Bi2ZrSc3 (P-4m2) | r²SCAN | Sc 3d orbital occupancy per atom: 1.9 | centre of gravity of the occupied Sc 3d states with respect to the Fermi energy: -1.64 eV | Zr 4d orbital occupancy per atom: 3.3 | centre of gravity of the occupied Zr 4d states with respect to the Fermi energy: -1.65 eV | Bi 6s orbital occupancy per atom: 1.6 | centre of gravity of the occupied Bi 6s states with respect to the Fermi energy: -11.77 eV
SnHgI2 (R3m) | r2SCAN+rVV10 | ΔEf: -0.30 eV/atom
NiNpMoO6 (P-31c) | r2SCAN+U | shortest Mo–O distance: 2.03 Å | shortest Ni–O distance: 2.06 Å | shortest Np–O distance: 2.08 Å
Ba2PtGa (P21/m) | r²SCAN | DOS at EF: 0.84 per eV per atom